DFT results

A 2D slab of GeSb2Se4 (parallel-stacked bilayer, Se on top of Ge) was studied in rev-vdW-DF2 (remark: doubtful), where its electron work function equals 5.8 eV.

A sheet of Si (two layers, parallel, Si over a hollow) was studied in rev-vdW-DF2, where its electron work function equals 5.1 eV.

Within PBE+D3(BJ), a 2D slab of Pt3Se4Te2 (parallel-stacked bilayer, Se on top of Pt) (remark: doubtful) is found to have an electron work function of 5.1 eV.

Within DFT-LDA, a 2D slab of TaS2 (parallel-stacked bilayer, S on top of S) is found to have an electron work function of 5.3 eV.

A 2D slab of NbNBr (parallel-stacked bilayer, Br on top of N) was studied in DFT-LDA (remark: doubtful), where its electron work function equals 5.1 eV.

Within r2SCAN+D3(BJ), a 2D slab of TiSe2 (remark: doubtful) is found to have an electron work function of 5.4 eV.

Within DFT-LDA, a 2D slab of ordered PtSe0.5Te0.5 (parallel-stacked bilayer, Se on top of Pt) (remark: doubtful) is found to have an electron work function of 4.8 eV.

Within r2SCAN+rVV10, a 2D slab of PbSrPI (parallel-stacked bilayer, Pb on top of I) (remark: doubtful) is found to have an electron work function of 6.3 eV.

Within r2SCAN+D3(BJ), a 2D slab of GaCBr (parallel-stacked bilayer, Br on top of Br) is found to have an electron work function of 5.7 eV.

Within r2SCAN+D3(BJ), a 2D slab of Ge2P2Te (bilayer, 180° twist, P on top of P) is found to have an electron work function of 5.1 eV.

A sheet of Ta2SiS2 (two layers, parallel, S over Si) was studied in DFT-LDA, where its electron work function equals 5.4 eV.

A 2D slab of FeI2 was studied in rev-vdW-DF2, where its electron work function equals 5.1 eV.

A sheet of InBiPBr was studied in DFT-LDA (remark: doubtful), where its electron work function equals 5.3 eV.

A 2D slab of ZrSeTe (bilayer, one layer rotated by 180°, Se directly above Zr) was studied in GGA-PBEsol (remark: doubtful), where its electron work function equals 5.0 eV.

Within PBE+D3(BJ), a 2D slab of MoSTe (parallel-stacked bilayer, Te on top of Mo) (remark: doubtful) is found to have an electron work function of 5.9 eV.

A sheet of TaSe2 (two layers, parallel, Se over Se) was studied in PBE+D3(BJ), where its electron work function equals 5.4 eV.

A 2D slab of VTe2 (bilayer, 180° twist, Te on top of Te) was studied in PW91, where its electron work function equals 4.6 eV.

A 2D slab of MgSiS3 (bilayer, 180° twist, S on top of S) was studied in r2SCAN meta-GGA (remark: doubtful), where its electron work function equals 5.0 eV.

A sheet of IrO2 was studied in r2SCAN+D3(BJ), where its electron work function equals 6.7 eV.

A 2D slab of HfSTe (parallel-stacked bilayer, Te on top of Hf) was studied in PBE+D3(BJ) (remark: doubtful), where its electron work function equals 4.8 eV.

Within rev-vdW-DF2, a 2D slab of ZrTe2 (parallel-stacked bilayer, Te on top of Zr) is found to have an electron work function of 5.1 eV.

A sheet of GeSb2S4 (two layers, parallel, S over a deeper S) was studied in rev-vdW-DF2 (remark: doubtful), where its electron work function equals 6.2 eV.

A sheet of GeSb2Te4 (two layers, turned 180°, Te over Te) was studied in DFT-LDA (remark: doubtful), where its electron work function equals 4.4 eV.

Within DFT-LDA, a sheet of CoCl2 (two layers, parallel, Cl over a deeper Cl) is found to have an electron work function of 6.2 eV.